| Formula | Symmetry | System | Theory | Remark | Result |
|---|---|---|---|---|---|
| Na3LiMn2Br4Cl4 | Pm | - | PBEsol | - | atomic volume 24.9 Å^3/atom |
| NbW3Ni4Ge4 | Pm | - | PBEsol | - | atomic volume 13.4 Å^3/atom |
| monoclinic Cu4Mg2TiSnS2Te6 | Cm, #8 | - | HSE06 | - | calculated E_gap 1.35 eV |
| HfTi2C3 | I4/mmm | (110) surface, 13.3 Å film | r2SCAN | - | γ_surf 1.69 J/m² |
| triclinic Na4NiTeO6 | P-1, #2 | neutral Na-site vacancy (V_{Na}) (site 5 of 5), 48-atom supercell, elemental reference states | PBEsol | - | energy of formation 2.47 eV |
| alpha-gadolinium sesquisulfide | - | S-site As (As_{S}) (site 3 of 3), 1-in-24 replacement | SCAN+rVV10 | - | total magnetic moment per cell 113 Bohr magnetons; largest atomic spin magnetic moment 6.901 Bohr magnetons |
| trigonal Nb2WSi3C6 | P3m1, #156 | neutral antisite Nb on the W sublattice (Nb_{W}), 48-atom supercell, elemental reference states | optB88-vdW | doubtful: it includes the strain energy of another functional's geometry | energy of formation -0.89 eV |
| orthorhombic Ti2Cr2CuTe8 | Imm2, #44 | - | AM05 | - | D(E) averaged from about 0.4 eV below to about 0.4 eV above EF 0.466 states/eV per atom; spin polarisation near the Fermi level 28.26 %; largest atomic spin magnetic moment 3.000 Bohr magnetons |
| hexagonal NbPtGe(11-20) slab | P-6m2, #187 | d_slab = 10.8 Å | MS-PBEl | doubtful: it includes the strain energy of another functional's geometry | γ_surf 1.69 J/m² |
| MgSn2Sb2 | Cmc21 | - | PBEsol | doubtful | D(E) averaged from about 0.2 eV below to about 0.2 eV above EF 0.266 states/eV per atom |
| H-phase Ti2AlN | - | Al-site Rh (Rh_{Al}), x_Rh = 12.5% | HSE03 | - | D(E) averaged from about 0.4 eV below to about 0.4 eV above EF 0.347 states/eV per atom |
| tetragonal BaPdRhGe2 | I-4m2, #119 | neutral Rh-site vacancy (V_{Rh}), supercell size: 25 atoms | vdW-DF2 | - | D(E) averaged from about 0.4 eV below to about 0.4 eV above EF 0.524 states/eV per atom |
| trigonal Ti3VC2Sb2(11-20) slab | P3m1, #156 | d_slab = 6.4 Å | LDA | - | electron work function 4.27 eV |
| cubic Fr2PtCl6 | Fm-3m, #225 | Cl-site S (S_{Cl}), 1-in-24 replacement | BEEF-vdW | doubtful: it includes the strain energy of another functional's geometry | ΔE_sub 2.22 eV |
| monoclinic RuBiSb(010) slab | P21/c, #14 | d_slab = 13.6 Å | HSE06 | - | calculated minimum vertical band gap 0.356 eV |
| tetragonal MgLa2Pt3Zn4 | P-4m2, #115 | neutral antisite La on the Zn sublattice (La_{Zn}) (site 2 of 3), 30-atom supercell, elemental reference states | r²SCAN+SOC | doubtful: it includes the strain energy of another functional's geometry | energy of formation 0.61 eV |